Computed values

When Ba4Al6O12Te (I-43m) (temperature: 300) is calculated with Boltzmann equation in PET-MAD, on a structure that the potential relaxed and DFT didn't, the share of the lattice thermal conductivity that is tunnelling between modes at 300 K by the Boltzmann equation in a learned potential is 12.93 %, the share of the heat-carrying phonons' scattering that is by four-phonon collisions at 300 K by the Boltzmann equation in a learned potential is 5.7 %, the free path beyond which half of the heat is carried at 300 K by the Boltzmann equation in a learned potential is 11.5 nm, the lattice thermal conductivity along a at 300 K by the Boltzmann equation in a learned potential is 3.38 W/(m K), the lattice thermal conductivity along b at 300 K by the Boltzmann equation in a learned potential is 3.38 W/(m K) and the lattice thermal conductivity along c at 300 K by the Boltzmann equation in a learned potential is 3.38 W/(m K).